First-principles data

With r2SCAN, we obtain for GaAl₄P₂As₃ (I-4m2, #119) a speed of sound (shear waves, polycrystal) of 3.723 km s⁻¹ and an elastic-constant Debye temperature TD of 440.2 K.

Calculations on Y₂InC (P6₃/mmc, #194) with HSE06 yield a calculated bandgap of 0.00 eV.